First-principles data

Mg3CdTe4 in P-43m, Au on Mg's site, an ordered alloy
functional: DD-RSH-CAM
shortest Au–Te separation, defect charge +3: 2.58 angstrom
off-center displacement of Au (charge state +3): 0.94 angstrom
shortest Au–Te separation, defect charge +1: 2.69 angstrom
off-center displacement of Au (charge state +1): 0.17 angstrom

Bi3SbTe6 in R-3m, rhombohedral, point defect Au_i, alloy with an ordered atomic arrangement
functional: DD-RSH-CAM
shortest Au–Te separation, defect charge +1: 2.91 angstrom